Calculated properties

SiO2 (Ibam), Ga substituting for Si (site 1 of 2), 1 in 18 by DFT-PBEsol → total spin magnetic moment of the cell 1 μ_B, highest spin moment of any atom 0.121 μ_B
Nb6Mg3O11 (P-3m1, trigonal), Co-for-Nb substitution, 1 out of 12 by r2SCAN+rVV10 → total spin magnetic moment of the cell 2 μ_B, highest spin moment of any atom 2.055 μ_B
MgLi2GeS4 (I-4, tetragonal), Al-for-Ge substitution, 1 out of 5 by r2SCAN+D3(BJ)-ATM → total spin magnetic moment of the cell 1 μ_B, highest spin moment of any atom 0.101 μ_B
alpha-AgGaO2 (R-3m), Ge substituting for Ag, 1 in 7 by r2SCAN+D3(BJ)-ATM → total spin magnetic moment of the cell 1 μ_B, highest spin moment of any atom 0.163 μ_B
PdSrF5 (C2/c, monoclinic), Au-for-Pd substitution, 16.7% Au-doped by DFT-PBEsol (remark: doubtful: a missing or small moment may come from starting with too little spin, or none) → total spin magnetic moment of the cell 1 μ_B, highest spin moment of any atom 0.598 μ_B
Cd4MgSe2Te3 (Cm, monoclinic), neutral Cd-site vacancy (next to 4 Te), supercell of 30 atoms by TASK (remark: doubtful: the moment doesn't fit the electron count, so bands are partly filled on this k-mesh) → total spin magnetic moment of the cell 0.759 μ_B, highest spin moment of any atom 0.109 μ_B
ZnBeTe2 (P-4m2, tetragonal), neutral Zn-site vacancy, supercell of 32 atoms by PBEsol+D3(BJ) (remark: doubtful: the moment doesn't fit the electron count, so bands are partly filled on this k-mesh) → total spin magnetic moment of the cell 0.886 μ_B, highest spin moment of any atom 0.084 μ_B
NaCl-type MgSe, Ge-for-Se substitution, 1 out of 27 by r2SCAN+D3(BJ) → total spin magnetic moment of the cell 2 μ_B, highest spin moment of any atom 0.751 μ_B
ZnHg2Cd2S5 (I-4m2, tetragonal), As-for-S substitution (next to 2 Hg and 2 Zn), 20% As-doped by DFT-HSE06 (remark: doubtful) → total spin magnetic moment of the cell 0.333 μ_B, highest spin moment of any atom 0.154 μ_B
FeTeO3F (P2_1/c, monoclinic), neutral interstitial Cu, supercell of 48 atoms by DFT-PBEsol (remark: not the ground state) → total spin magnetic moment of the cell 39 μ_B, highest spin moment of any atom 3.848 μ_B
Pb2VO2F5 (P-1), Al substituting for Pb (site 1 of 2), 1 in 8 by LDA+U → total spin magnetic moment of the cell 1 μ_B, highest spin moment of any atom 0.992 μ_B
Zn4Zr3Se (I4/mcm, tetragonal), Fe-for-Zn substitution, 1 out of 16 by DFT-r2SCAN (remark: doubtful) → total spin magnetic moment of the cell 1.3 μ_B